Simulation summary

Ga5P4Sb in R3m, at 3 GPa
functional: evGW0@r2SCAN
remark: doubtful
calculated bandgap energy: 0.91 eV

germanium(II) sulfide in #156, biaxial ε∥ = +1%, (0001) plane
functional: HSE12s
calculated bandgap energy: 0.91 eV
measured: unstrained GeS (orthorhombic): band gap = 1.6 eV (indirect)

germanium disulphide in #122, +2.4% (110) biaxial strain, out-of-plane dimension fixed
functional: HISS
calculated bandgap energy: 4.40 eV
measured: unstrained GeS2 (phase not stated): band gap = 3.4 eV

ZnHfN₂ in #156, P = 15 GPa
functional: GW (G₀W₀@r2SCAN)
calculated bandgap energy: 3.33 eV

CaSnF₆ in #149, P = 16 GPa
functional: HSE06
calculated bandgap energy: 8.23 eV

Y₂ZnPd₃ in #166
functional: HISS
calculated bandgap energy: 0.00 eV

ZrZn₂Ga in #123
functional: HSE06
calculated bandgap energy: 0.00 eV

GaScIn₂N₄ in #8, biaxial ε∥ = -2%, (100) plane
functional: HSE06
calculated bandgap energy: 2.38 eV

SiGe in #187, sheared by +2.4% between the [0001] and [112̄0] axes
functional: DD-r2SCANH
calculated bandgap energy: 0.91 eV
measured: Si0.5Ge0.5 (alloy, amorphous): optical gap = 1.43 eV (film, hydrogenated a-Si,Ge:H, about 50 at.% Ge, magnetron sputtered, Tauc plot)

Zn₄RhNi in #139
functional: AM05
calculated bandgap energy: 0.00 eV

Pb₄CGe₃ in #115, +3% (001) biaxial strain, out-of-plane dimension fixed
functional: HSE06
calculated bandgap energy: 0.00 eV

Li₃SbSe₃S in #8
functional: r2SCAN
calculated bandgap energy: 1.97 eV

CsLuGaF7 in Amm2
functional: LDA
calculated bandgap energy: 4.00 eV

Li₂SrSnSe₄ in #121
functional: r2SCAN
calculated bandgap energy: 2.09 eV

Sc₃InY₂N₆ in #47
functional: DSH
calculated bandgap energy: 1.62 eV

Ga₄As₂PSb in #82
functional: HISS+SOC
calculated bandgap energy: 1.47 eV

MgGa₂SiN₄ in #25
functional: PBEsol
calculated bandgap energy: 1.46 eV

ZrTi₂Pd in #123
functional: HSE06
calculated bandgap energy: 0.00 eV

LaSnSbO₆ in #149
functional: HSE06
calculated bandgap energy: 5.04 eV

CdCN2 in R-3m, +1.5% uniaxial strain along [11-20]
functional: HSE06
calculated bandgap energy: 3.61 eV

Mg₂Zn₂Se₃S in #5
functional: DD-RSH-CAM
calculated bandgap energy: 3.85 eV

GaBNAs in #187, P = 1.5 GPa
functional: HSE06+D3
remark: doubtful: two programs disagree under rev-vdW-DF2
calculated bandgap energy: 0.27 eV

La2AgAuIn2Ga4 in C2, -1.6% biaxial strain in the (001) plane
functional: r2SCAN-L
calculated bandgap energy: 0.00 eV

Ta₅NbC₄ in #83, P = 3 GPa
functional: BEEF-vdW
calculated bandgap energy: 0.00 eV

Ag₂ZnSiS₂Te₂ in #5
functional: B3LYP
calculated bandgap energy: 1.74 eV

BaPbWO₆ in #149, P = 4 GPa
functional: HSE06
calculated bandgap energy: 2.68 eV

ErFe₂Si₂ in #139, biaxial ε∥ = -2%, (001) plane
functional: rev-vdW-DF2+U
calculated bandgap energy: 0.00 eV

Al₄C₂SSe in #82, sheared by +5.4% between the [100] and [001] axes
functional: HSE06
calculated bandgap energy: 2.13 eV

Sr6SeTe5 in C2/m
functional: HSE06
calculated bandgap energy: 2.53 eV

KAgSe in #129, sheared by +5.4% between the [001] and [110] axes
functional: HSE06
calculated bandgap energy: 1.36 eV

TiVI₆ in #162, in the unit cell of ZrVI₆
functional: HSE06+D3(BJ)
calculated bandgap energy: 1.05 eV

ScGaAlN₃ in #107, P = 10 GPa
functional: PBEsol
calculated bandgap energy: 0.62 eV